Simulation summary

r2SCAN+rVV10 gives N on Te's site beside a vacancy of Te across the layer in free-standing monolayer 2H-MoTe2 (remark: not checked against measurements) an uncharged-defect formation energy (μ from N2 gas and solid Te) of 2.04 eV.

hybrid DFT (HSE06) predicts that W-site Ta in free-standing 2H-WSe2 single layer (remark: depends on the cell's size; a lower bound, as the guest's own compounds aren't counted; not checked against measurements) has a neutral defect formation energy (W-rich, Ta from bcc Ta) of -0.70 eV and a neutral defect formation energy (Se-rich, Ta from bcc Ta) of -2.64 eV.

r2SCAN+rVV10 predicts that Ti adatom defect on a suspended 1T-PtSe2 monolayer (remark: the same atoms are lower as another defect; not checked against measurements) has an E_form of the neutral defect relative to bulk hcp Ti of -0.13 eV.

rev-vdW-DF2 predicts that Re on Mo's site beside a vacancy of Se in free-standing monolayer 2H-MoSe2 (remark: a lower bound, as the guest's own compounds aren't counted; not checked against measurements) has a Mo-rich formation energy for charge state q = 0, with rhenium supplied from its hcp metal of 2.89 eV and a Se-rich formation energy for charge state q = 0, with rhenium supplied from its hcp metal of 1.97 eV.